Crystal	Space group	Method	Computed minimum direct band gap [eV]
PbLaO2Cl	Cmcm	DFT-HSE06	4.61